First-principles data

1:2 ordered perovskite barium magnesium tantalate by optB88-vdW -> lattice constant a 5.799 Å, lattice parameter c 7.126 Å; vs experiment: a = 5.774, c = 7.094 Å (1:2 ordered hexagonal perovskite)